Simulation summary

unmodified copper (111), ordered monolayer of the thiol C11H25NS (R-SH → RS* + ½ H2, R = 11-aminoundecyl), 3.64 molecules/nm², 1 per cell by rev-vdW-DF2 (remark: without the metal adatoms that real thiolates bind) -> n(gauche) for the tail bonds 0 per cell, average number of bonds between adsorbate and surface, Nb 2 per molecule, average length of the bonds between the molecule's sulfur and surface copper 2.28 Å